Zn₂Au₄LaMg in No. 166
functional: hybrid DFT (HSE06)
calculated electronic band gap: 0.0 eV

Ti2Al3, (100) film, about 8 Å thick ({110} on the underlying cubic axes), with Mg for the outermost Al
functional: HISS
calculated electronic band gap: 0.0 eV

Ga3AlAs2Sb2 in Cm, (010) surface, 8.4 Å film
functional: hybrid DFT (HSE06)
CBM depth below vacuum: 3.8 eV

A15 Cr₃Si, sodium-for-silicon substitution (Na_Si), 1 out of 8
functional: MS1
substitutional energy: 6.6 eV

CdBiS2Cl in C2/m
functional: DFT (LDA)
remark: doubtful: it includes the strain energy of another functional's geometry
ΔH_f: -0.7 eV per atom

(100)-oriented Rb₂AsOF₅ surface in No. 107, thickness t = 5.9 Å
functional: DFT (r2SCAN)
γ_surf: 0.2 J/m2

(100)-oriented AlAg₈ surface in No. 139, thickness t = 8.5 Å
functional: DFT (r2SCAN)
mean distance to the closest neighbouring atom: 2.803 Å
slab thickness d between the centres of the outermost atoms: 7.017 Å
minimum nearest-neighbour distance: 2.769 Å

SrMg6Al2 in P4/mmm
functional: DFT (PBEsol)
electronic density of states near the Fermi level (within about 0.4 eV): 0.422 states/eV per atom

Ruddlesden–Popper Zr₂Ba₃O₇
functional: DFT (r2SCAN)
V/N: 16 A^3/atom

NbHf₄CN₄ in No. 8, neutral nitrogen vacancy defect (Vac_N) (site 4 of 4), 30-atom host supercell, chemical potentials taken from the elemental phases
functional: DFT (r2SCAN)
remark: doubtful
ΔE_f: 3.5 eV

(010)-oriented Cr₂Ag₂SiS₆ surface in No. 12, thickness t = 15.4 Å
functional: r²SCAN+rVV10
remark: not the ground state
calculated electronic band gap: 0.9 eV

LiUN2 in I41/amd, (001) surface, 13.8 Å film
functional: DFT (LDA)
work function φ: 2.2 eV